Ge (#227), ordered alloy formed by replacing 1 out of every 16 Ge atoms with Ga, neutral Ge15Ga cell of symmetry R3m, in tension along [111], other stresses relaxed / DFT (r2SCAN) / volume change (at 15% tensile strain) 11.1 % / volume change (at 17.5% tensile strain) 13.4 % / volume change (at 18.6% tensile strain) 14.2 % / volume change (at 20% tensile strain) 15.4 % / volume change (at 22.5% tensile strain) 17.0 %
cubic Ru (#225), in biaxial tension in (110), equal strains in the plane, free along its normal / DFT (r2SCAN) / volume change (at 0.8% biaxial strain) 1.2 % / volume change (at 2% biaxial strain) 2.9 %
titanium nitride TiN (#225), ordered alloy formed by replacing 1 out of every 8 Ti atoms with W, neutral Ti7WN8 cell of symmetry Fm-3m, in tension along [100], other stresses relaxed / DFT (r2SCAN) / volume change (at 1% tensile strain) 0.7 % / volume change (at 2.5% tensile strain) 1.6 % / volume change (at 5% tensile strain) 3.3 % / volume change (at 7.5% tensile strain) 5.1 % / volume change (at 10% tensile strain) 6.8 % / volume change (at 12.5% tensile strain) 8.4 %
tetragonal Ti-Al compound TiAl3 (#139), D022 structure, in tension along [110], other stresses relaxed / DFT (r2SCAN) (remark: run without spin, though a magnetic state lies lower at the highest stress) / volume change (at 1% tensile strain) 0.8 % / volume change (at 2.5% tensile strain) 2.0 % / volume change (at 5% tensile strain) 3.9 % / volume change (at 7.5% tensile strain) 5.7 % / volume change (at 10% tensile strain) 7.5 % / volume change (at 12.5% tensile strain) 9.0 %
cubic gallium nitride GaN (#216), in tension along [110], other stresses relaxed / DFT (r2SCAN) / volume change (at 30% tensile strain) 4.7 % / volume change (at 32.5% tensile strain) 0.4 %
trigonal tin sulfide SnS2 (#164), 1T polytype, in tension along [10-10], other stresses relaxed / r2SCAN+rVV10 / volume change (at 1% tensile strain) 0.5 % / volume change (at 2.5% tensile strain) 1.1 % / volume change (at 5% tensile strain) 2.0 % / volume change (at 7.5% tensile strain) 2.9 % / volume change (at 10% tensile strain) 3.8 % / volume change (at 12.5% tensile strain) 4.9 %
tetragonal SiO2 (#92), α-cristobalite structure, in tension along [001], other stresses relaxed / DFT (r2SCAN) (remark: past the first instability in r2SCAN) / volume change (at 45% tensile strain) 27.7 % / volume change (at 47.5% tensile strain) 29.0 % / volume change (at 50% tensile strain) 30.4 % / volume change (at 51.2% tensile strain) 31.1 %
LiNbO3 (R3c), LiNbO3-type structure, in biaxial tension in (11-20), equal strains in the plane, free along its normal / DFT (r2SCAN) (remark: past the first instability in r2SCAN) / volume change (at 16% biaxial strain) 24.2 %
hexagonal cadmium sulfide CdS (#186), wurtzite structure, in tension along [10-10], other stresses relaxed / DFT (r2SCAN) / volume change (at 1% tensile strain) 0.3 % / volume change (at 2.5% tensile strain) 0.6 % / volume change (at 5% tensile strain) 1.2 % / volume change (at 7.5% tensile strain) 1.7 % / volume change (at 10% tensile strain) 2.2 % / volume change (at 12.5% tensile strain) 2.6 %
cubic zirconium nitride ZrN (#225), in uniaxial strain normal to (100), lateral lattice held / DFT (r2SCAN) / volume change (at 1.2% tensile strain) 1.2 % / volume change (at 3% tensile strain) 3.0 % / volume change (at 6% tensile strain) 6.0 % / volume change (at 9% tensile strain) 9.0 %
W (#229), ordered alloy formed by replacing 1 out of every 16 W atoms with Zr, neutral W15Zr cell of symmetry Pm-3m, in tension along [100], other stresses relaxed / DFT (r2SCAN) / volume change (at 1% tensile strain) 0.5 % / volume change (at 2.5% tensile strain) 1.2 % / volume change (at 5% tensile strain) 2.3 % / volume change (at 7.5% tensile strain) 3.3 % / volume change (at 10% tensile strain) 4.1 % / volume change (at 12.5% tensile strain) 4.9 %
cubic BP (#216), in tension along [110], other stresses relaxed / DFT (r2SCAN) / volume change (at 15% tensile strain) 11.2 % / volume change (at 17.5% tensile strain) 12.8 % / volume change (at 20% tensile strain) 14.2 %
rhombohedral GeTe (#160), polar rhombohedral structure, in biaxial tension in (10-10), equal strains in the plane, free along its normal / DFT (r2SCAN) / volume change (at 0.8% biaxial strain) 1.1 % / volume change (at 2% biaxial strain) 2.8 % / volume change (at 4% biaxial strain) 5.7 %